According to PBE0, CuGeF4 in C2/c has a calculated bandgap energy of 3.54 eV.
According to HSE06+D3, chromium(II) bromide in Cmc21 (remark: not the ground state) has a calculated bandgap energy of 2.85 eV.
At the HSE06 level, La2RhCuB2N2 in P-4m2 shows a calculated bandgap energy of 0.00 eV.
According to HSE12s, the plutonium iridium boride PuIr3B2 in P6/mmm (+0.8% biaxial strain in the (0001) plane) has a calculated bandgap energy of 0.00 eV.
According to MS-PBEl, ordered KIn0.5Ga0.5Te2 in C2 has a calculated bandgap energy of 1.79 eV.
According to HSE06, Cs2CdClI3 in Immm has a calculated bandgap energy of 2.86 eV.
At the GW (G0W0 from r²SCAN) level, ordered Mg0.2Cd0.8S0.6Te0.1Se0.3 in Pm shows a calculated bandgap energy of 2.00 eV.
According to HSE06, ordered InP0.4Sb0.6 in Imm2 has a calculated bandgap energy of 0.30 eV.
According to HSEsol, AgAlGeS4 in C2 has a calculated bandgap energy of 2.55 eV.
According to DD-r²SCANH, CdBe7S5Se3 in P3m1 has a calculated bandgap energy of 3.32 eV.
At the rSCAN level, ordered Al0.6In0.4N in Immm shows a calculated bandgap energy of 2.63 eV.
At the WC level, MnPd in P4/mmm (at 3 GPa) (remark: not the ground state) shows a calculated bandgap energy of 0.00 eV.
At the MGGAC level, Ge7Si6C3 in R3m (at 12 GPa) shows a calculated bandgap energy of 0.00 eV.
At the HSE06 level, the thallium magnesium bismuth iodide TlMgBiI6 in P312 shows a calculated bandgap energy of 3.25 eV.
According to TM, the Co-Ni-Mn compound CoNiMn2 in P-6m2 (on the lattice of CoNiPt2) has a calculated bandgap energy of 0.00 eV.
According to evGW@r²SCAN, Mg2Be4Se3Te3 in P3m1 (on the lattice of Cd2Be4Se3Te3) has a calculated bandgap energy of 2.82 eV.
At the WC level, the dysprosium bismuth oxide Dy2BiO2 in I4/mmm (at 10 GPa) shows a calculated bandgap energy of 0.00 eV. In experiments on Dy2BiO2 (ThCr2Si2 type, I4/mmm) at ambient pressure, the band gap is 0 eV (a metal, no gap).
According to r²SCAN, Mn2Co4AlSn in R-3m has a calculated bandgap energy of 0.00 eV.
At the HSE06 level, Ta5C3Sb2 in R-3m shows a calculated bandgap energy of 0.00 eV.
At the HSE06 level, the Ca-Ir-Zn-Sn compound Ca2Ir4ZnSn3 in P-4m2 shows a calculated bandgap energy of 0.00 eV.
According to r²SCAN, Cr4ZrSe8 in P-3m1 (no spin) has a calculated bandgap energy of 0.00 eV.
At the GLLB-SC level, Ba2PbS3 in P-3m1 shows a calculated bandgap energy of 3.76 eV.
According to HSE06, the cesium gold mercury selenide CsAuHgSe2 in Cmme has a calculated bandgap energy of 2.03 eV.
According to HSE06, Cr2MoSe4Te2 in P3m1 (at 4.5 GPa) (remark: not the ground state; doubtful) has a calculated bandgap energy of 0.00 eV.
At the rev-vdW-DF2 level, Y6As2SbBi3 in C2/m (-4.5% uniaxial strain along [100]) shows a calculated bandgap energy of 0.00 eV.
At the WC level, the barium yttrium nitride BaY2N2 in I4/mmm shows a calculated bandgap energy of 0.00 eV.
According to HSE06, the lithium scandium lead oxide LiScPb2O6 in R3 (on the lattice of LiTiPb2O6) has a calculated bandgap energy of 2.21 eV.
According to HSE06, Mg3Be2Se4Te in R3m has a calculated bandgap energy of 2.04 eV.
At the PBEsol level, ordered ZnSi0.75Ge0.25O3 in P-1 shows a calculated bandgap energy of 3.17 eV.
At the HSE06 level, the potassium hafnium lead oxide KHf2PbO6 in C2/c shows a calculated bandgap energy of 0.00 eV.
At the HSE06 level, Ni3AgSn2Sb in Cm shows a calculated bandgap energy of 0.00 eV.
According to RS-DDH, Mg3TeSe2 in Immm (+2% biaxial strain in the (010) plane, other dimensions held) has a calculated bandgap energy of 1.53 eV.